Simulation summary

AlN(10-10) with full NH₂ coverage of the surface Al sites and full H coverage of the surface N sites (one per site), reaction N-H* + WF6 → N-WF5* + HF (first ligand exchange), 0.93 nm² slab cell / ωB97M-V//r²SCAN+rVV10 (remark: r2SCAN+rVV10 missed its lab check on barriers; other bonds change too) / activation energy from the adsorbed state: 0.98 eV / TS energy vs. separated reactants: -0.39 eV / reverse activation energy from the adsorbed products: 1.20 eV / overall energy barrier including desorption (largest rise from any state to a later one): 0.98 eV
amorphous SiO₂ with surface trimethylsilyloxy (2.1 nm⁻²) and OH (2.1 nm⁻²) species, band of the Si-O stretch of OH bonded to Si (mixed with the bend of OH bonded to Si; motion of the slab's own bonds; one mode per cell), lateral cell size 1.5 nm² / rev-vdW-DF2 (remark: such values missed their lab check in r2SCAN+rVV10; one small patch, and a learned potential made the glass) / harmonic normal-mode frequency: 896 cm-1
zinc-blende SiGe, P–H complex (P_{Ge}–Hᵢ), an ordered alloy, charge 0, C3v symmetry, local vibrational mode: the 2nd highest of 4, a bend or wag of H across its bond to Si, 2-fold degenerate / DFT (r2SCAN) / H→D isotope shift of the defect's harmonic vibrational frequency: -234.4 cm-1 / H/D wavenumber ratio in the harmonic approximation on deuteration of the defect: 1.401
rearranged form of bare C54-TiSi2(001), after adsorbing 7.7 H per nm², lateral cell area of 1.57 nm² / r²SCAN+rVV10 (remark: a rebuilt layer, which a real surface needn't reach) / number of severed backbonds in the slab cell: 10
GaN, B–vacancy complex (B_{Ga}–V_{Ga}), charge -2, spin 1/2, about C1 symmetry, nucleus: Ga with 4 N at 1.93 to 2.00 Å, 2.0 Å from the atom with the most spin / PBEsol on HSE06 geometries (remark: the isotropic part lacks core polarization) / isotropic hyperfine parameter a(⁶⁹Ga): -72.8 MHz / dipolar hyperfine coupling T(⁶⁹Ga) (A∥ = A_iso + 2T): -2.19 MHz
am-InGaZnO₄, O atom (bonded to 2 In, 1 Ga and 1 Zn; 3.81 Å from the defect) at an O vacancy holding two H (charge +2; as one H on metal and a hydroxyl; the missing O was bonded to 1 In and 2 Ga; nearest metals Ga at 1.9 Å, Ga at 2.1 Å, In at 2.3 Å, Zn at 2.9 Å and Zn at 3.1 Å) / HSE06 on r²SCAN geometries (remark: such values missed their lab check; a learned potential made the glass; includes a lasting rearrangement of the glass) / electric quadrupole coupling constant C_Q of the O-17 nucleus: 5.16 MHz
bare Mo(110) surface, surface Mo atom (bonded to 10 Mo, and to F and S of the adsorbate; level with the adsorbate-free surface's top heavy atom; one of 3 alike) beside reacted SF6 (split into S (on Mo) and 6 × F (on Mo)), adsorbed at a surface density of 0.89 × 10¹⁴ per cm² / r²SCAN ΔSCF on r²SCAN+rVV10 geometries (remark: its lab check passed, but had no case like this; other products may be lower) / Mo 3d5/2 binding energy (referenced to the Fermi level, calibrated to one measured line): 227.92 eV / ΔBE(Mo 3d5/2) vs. the substrate peak: 0.03 eV / initial-state term of ΔEB(Mo 3d5/2) relative to the substrate line: 0.17 eV / final-state (screening) contribution to the Mo 3d5/2 binding energy shift from the substrate line: -0.14 eV
atomic oxygen on Ru(0001), O areal density 1.7 nm⁻², minimum-energy site / rev-vdW-DF2 (remark: this method missed its lab check on pure metals) / adsorption energy Ead of oxygen with μ_O = E(H₂O) − E(H₂) (gas-phase molecules, Ead < 0 exothermic): -0.66 eV
the gas-phase oxidative addition Ir(EtCp) + CH3CH2I → Ir(C2H5)(EtCp)I / r²SCAN-D4//ωB97X-D3(BJ) (remark: the same calculation in ωB97M-V missed its lab check on transition metals' reaction enthalpies; strong spin-orbit coupling is left out) / enthalpy of reaction at 298 K: -391.2 kJ mol⁻¹
reaction Al(iPr-amd)I* → AlI* + iPr-amd* on Al-terminated θ-CuAl2(001), iPr-amd: N,N'-diisopropylacetamidinate / r²SCAN+rVV10//rev-vdW-DF2 (remark: this method puts whole depositions too far uphill) / energy change of the surface reaction, each species adsorbed on its own: 0.10 eV
pristine W(110), WCl5 adsorbed on a full inhibitor layer of aniline (bound by aniline → C6H6N* + ½ H2; 2.0 per nm²), less one molecule per cell,, lateral cell area: 1.48 nm² / transition-state theory on r²SCAN+rVV10 (remark: not checked against measurements; with estimated vibrations) / Arrhenius E_des for intact molecular desorption at 400 °C: 6.43 eV / log10(A_des / s⁻¹) for molecular desorption at 400 °C: 17.6 / lg(k_des/s⁻¹), molecular desorption, T = 250 °C: -44.4 / lg(k_des/s⁻¹), molecular desorption, T = 400 °C: -30.6 / lg(k_des/s⁻¹), molecular desorption, T = 550 °C: -21.8
amorphous In-Ga-Zn oxide (In:Ga:Zn = 2:1:1), In atom (bonded to 5 O; 3.24 Å from the defect) at an O vacancy (charge 0; the missing O was bonded to 1 In and 2 Ga; nearest metals Ga at 1.6 Å, Ga at 1.6 Å, In at 2.1 Å, Zn at 3.2 Å and In at 3.2 Å) / LAK on r²SCAN geometries (remark: such values missed their lab check, which had only other elements; a learned potential made the glass) / quadrupole coupling constant C_Q of ¹¹⁵In: 200 MHz